First-principles data

## gallium arsenide (GaAs), H–As complex (H_i–As_Ga), charge -1, atom: As with 1 H at 1.57 Å and 4 As at 2.57 to 2.96 Å, part of the defect
HSE06 ΔSCF on r2SCAN geometries results
remark: such values missed their lab check; one k-point can split like atoms by about 0.3 eV
As 3d BE shift vs. pristine crystal: 0.17 eV

## Al2O3 on In0.5Ga0.5As(001) with As termination, As atom (bonded to 1 H at 1.51 Å, 1 Al at 2.44 Å, 1 Ga at 2.53 Å and 1 In at 2.65 Å; bonded to the added H; 1.4 Å into the In0.5Ga0.5As from the interface) at a regular As-As bond with added H (charge +1; 1.4 Å into the In0.5Ga0.5As from the interface) in a stack
HSE06 ΔSCF results
remark: atoms' shifts narrowly missed their lab check; one small model of the interface; the alloy is an ordered stand-in
defect-induced shift in the As 3d binding energy of the same atom: 0.52 eV

## silicon (Si), As–vacancy pair (E center) (Vac_Si–As_Si), charge +1, atom: As with 3 Si at 2.41 Å, part of the defect
PBEsol ΔSCF on r2SCAN geometries results
remark: such values missed their lab check; one k-point can split like atoms by about 0.3 eV
As 3d core-level shift with respect to As_Si in the +1 charge state: -0.95 eV

## CuAu-I ordered In0.5Ga0.5As, H–vacancy complex (H_i–Vac_In), In and Ga in alternate (001) planes (the real alloy is mostly random), charge -2, atom: As with 1 H at 1.51 Å, 2 Ga at 2.49 Å and 1 In at 2.64 Å, 1.5 Å from the defect
PBEsol ΔSCF on r2SCAN geometries results
remark: such values missed their lab check; one k-point can split like atoms by about 0.3 eV
As 3d BE shift vs. pristine crystal: -0.02 eV